First-principles data

[GGA-PBEsol] NaVO₂ in #12: mean distance between the vanadium site and the 6 closest atoms = 2.021 angstrom